DFT (r2SCAN) gives orthorhombic Be₂B₂₄C in C222 a mh* (∥ c) of 0.50 m_e, a hole effective mass along the b axis of 1.8 m_e and an a-axis hole mass mh,a of 2.1 m_e.
DFT (r2SCAN) gives orthorhombic Ta₂As in Pnnm an elastic shear modulus of 99.9 GPa, a modulus of elasticity of 259 GPa, a Poisson's ratio σ of 0.29, a mass density of 14.2 g/cc, an inverse volume compressibility of 209 GPa and a universal elastic anisotropy (AU) of 0.23.
DFT (r2SCAN) predicts that hexagonal LaNi₄Ga₆ in P6̄m2 has a plasma frequency of 4.59 eV, a root mean square (RMS) electron velocity on the Fermi surface of 4.86 ×10⁵ m/s, a product of electrical resistivity ρ and carrier mean free path λ of 12.7 ×10⁻¹⁶ Ω m², a smallest intraband plasma frequency of 3.73 eV, a plasma frequency along the direction where it is highest of 5.94 eV and a resistivity scaling figure of merit ρλ for the best axis of 7.82 ×10⁻¹⁶ Ω m².
r2SCAN+U+rVV10 predicts that monoclinic Li₂Fe₂Br₇ in Pc has a shortest Fe–Br bond length of 2.32 angstrom and a shortest Li–Br bond length of 2.45 angstrom.
r2SCAN+U predicts that trigonal Sr₃FeSn₂O₉ in P3̄m1 has a N(EF) including spin-orbit coupling of 0.07 per eV per atom.
DFT (r2SCAN) gives tetragonal Pd₂VO₆ in P4₂/mnm a shortest V–O bond length of 1.89 angstrom and a shortest Pd–O bond length of 1.99 angstrom.
DFT (r2SCAN) gives orthorhombic Sr₆SnSi₂ in Immm a calculated electronic band gap of 0.00 eV.
r2SCAN+rVV10 gives monoclinic C₁₀H₁₃N₃O₃ in P2₁ an electron density-of-states effective mass of 9.2 m_e, an effective DOS Nc (T = 300 K) of 7e+20 per cm³, an energy distance from the lowest conduction band to the next of 0.00 eV, a mh* of 6.6 m_e, a density-of-states mass md* for holes of 6.4 m_e and a NV (300 K) of 4e+20 per cm³.
r2SCAN+rVV10 gives AgTaNbS4 in P3m1 a plasma frequency of 2.47 eV, a root mean square (RMS) electron velocity on the Fermi surface of 3.51 ×10⁵ m/s, a product of electrical resistivity ρ and carrier mean free path λ of 28.7 ×10⁻¹⁶ Ω m², a smallest intraband plasma frequency of 0.47 eV, a plasma frequency along the direction where it is highest of 3.00 eV and a resistivity scaling figure of merit ρλ for the best axis of 19.4 ×10⁻¹⁶ Ω m².
r2SCAN+rVV10 shifted to the HSE06 gap predicts that orthorhombic Ba₂BiSbS₅ in Cmc2₁ has a long-wavelength index of refraction of 2.92, an ion-clamped dielectric constant of 8.54, an index of refraction at 589 nm of 3.76, a birefringence in the long-wavelength limit of 0.144, a birefringence (λ = 589 nm) of 0.415 and a photon energy at which the direct absorption coefficient reaches 1 μm⁻¹ of 1.73 eV.
DFT (r2SCAN) gives hexagonal CaZn₂Al₃ in P6/mmm a plasma frequency of 6.55 eV, a root mean square (RMS) electron velocity on the Fermi surface of 8.75 ×10⁵ m/s, a product of electrical resistivity ρ and carrier mean free path λ of 10.5 ×10⁻¹⁶ Ω m², a smallest intraband plasma frequency of 6.51 eV, a plasma frequency along the direction where it is highest of 6.63 eV and a resistivity scaling figure of merit ρλ for the best axis of 10.4 ×10⁻¹⁶ Ω m².
DFT (r2SCAN) predicts that La2Rh2O7 in Fd-3m has a Curie point of 152 K, a mean-field transition temperature TMF of 275 K, a Curie-Weiss temperature θCW of 275 K and a spin-wave bandwidth of 200 meV.
r2SCAN+U predicts that monoclinic Ba₃MnMo₂O₉ in C2 has an average partial charge on barium by Bader partitioning of 1.60 e, an average partial charge on manganese by Bader partitioning of 1.57 e, an average partial charge on molybdenum by Bader partitioning of 2.59 e and an average partial charge on oxygen by Bader partitioning of -1.28 e.
DFT (r2SCAN) predicts that monoclinic CrSeS in P2₁/m has a Curie point of 526 K, a mean-field transition temperature TMF of 667 K, a Curie-Weiss temperature θCW of 667 K and a spin-wave bandwidth of 198 meV.
DFT (r2SCAN) predicts that triclinic TiPd₄Au₅ in P1̄ has a N(EF) including spin-orbit coupling of 0.49 per eV per atom.
hybrid DFT (HSE06) gives monoclinic Ba₂FeV₂O₉ in P2₁/m a calculated electronic band gap of 1.80 eV.
DFT (r2SCAN) gives orthorhombic SrZn₆ in Pnma a number of electrons in occupied 3d states per Zn atom of 10 and a barycentre of the filled part of the Zn 3d band referenced to the Fermi energy of -7.76 eV.
DFT (r2SCAN) predicts that orthorhombic Gd₂YNi₃Al₃ in Amm2 has a magnetic moment of 0.00 μB per atom.
r2SCAN+rVV10 predicts that tetragonal Ag₂MgSnSe₄ in I4̄ has a compression modulus of 51 GPa.
DFT (r2SCAN) gives tetragonal Cr₃GeN in P4̄2₁m an absorption cross section per unit volume of a small sphere in water from 400 to 700 nm of 14 μm²/μm³ and an absorption cross section per unit volume of a small sphere in water from 700 to 1350 nm of 5.7 μm²/μm³.
r2SCAN+U gives tetragonal BaFe₄Sb₂O₁₂ in I4/m a ⟨V_Bader⟩(Ba) of 26.6 Å3, a ⟨V_Bader⟩(Fe) of 7.6 Å3, a ⟨V_Bader⟩(Sb) of 9.0 Å3 and a ⟨V_Bader⟩(O) of 13.5 Å3.
DFT (r2SCAN) gives Pb4Zr3TiO12 in Pm a compression modulus of 126 GPa.
r2SCAN+rVV10 gives Sn4Se3S in P2/c a DOS at EF of 0.002 per eV per atom.
DFT (r2SCAN) predicts that cubic ScCu₄Ga in F4̄3m has a N_3d(EF) of Sc in states/(eV·Sc atom) of 0.10, a N_3d(EF) of Cu in states/(eV·Cu atom) of 0.016, a N_4s(EF) of Ga in states/(eV·Ga atom) of 0.00 and a N_4p(EF) of Ga in states/(eV·Ga atom) of 0.11.